Computed values

| formula | symmetry | method | remark | hole conductivity effective mass (directional harmonic mean) [m_0] |
|---|---|---|---|---|
| NaO₃Cl | P2₁/m | PBEsol | doubtful | 2.884 |